Within DFT-r2SCAN, GaSc4YN6 (Cmmm) (+1.6% biaxial strain in (010), no Poisson relaxation) is found to have a ⟨σ∥⟩ (tension positive) of 6.848 GPa. Al3Ag (P4/mmm) (under biaxial strain of -2% in the (001) plane) was studied in DFT-PBEsol, where its ⟨σ∥⟩ (tension positive) equals -4.171 GPa. AlGaO3 (R3c) (under biaxial strain of -3% in the (0001) plane) was studied in DFT-PBE (remark: doubtful), where its ⟨σ∥⟩ (tension positive) equals -16.23 GPa. Within PET-OMat-S (machine-learned potential), Ir2GdKSe6 (P4/mmm) (under biaxial strain of -1.2% in the (001) plane) is found to have a ⟨σ∥⟩ (tension positive) of -1.392 GPa. In3Sb (Pmm2) (-2.4% biaxial strain in the (100) plane) was studied in DFT-PBE, where its ⟨σ∥⟩ (tension positive) equals -1.945 GPa. Mn4Cu4PAs3 (Amm2) (+2% biaxial strain in (001), no Poisson relaxation) was studied in DFT-PBEsol (remark: not the ground state; doubtful), where its ⟨σ∥⟩ (tension positive) equals 3.310 GPa. Within DFT-PBE, AlGaSb2 (C2/m) (+2% biaxial strain in (001), no Poisson relaxation) is found to have a ⟨σ∥⟩ (tension positive) of 2.436 GPa. Within DFT-PBE, Pt4Ru (I4/mmm) (under biaxial strain of +0.75% in the (001) plane) is found to have a ⟨σ∥⟩ (tension positive) of 2.479 GPa. Ag3CuAl8 (C222) (-1.6% biaxial strain in the (001) plane) was studied in DFT-r2SCAN, where its ⟨σ∥⟩ (tension positive) equals -3.192 GPa. TaPb2LaO6 (C2/m) (under biaxial strain of -2.4% in the (001) plane) was studied in DFT-r2SCAN, where its ⟨σ∥⟩ (tension positive) equals -4.211 GPa. 4H-Ge (under biaxial strain of +2% in the (0001) plane) was studied in DFT-PBE, where its ⟨σ∥⟩ (tension positive) equals 2.545 GPa. Within rev-vdW-DF2, V2WMoTe8 (Pmm2) (+1.5% biaxial strain in the (010) plane) is found to have a ⟨σ∥⟩ (tension positive) of 1.998 GPa.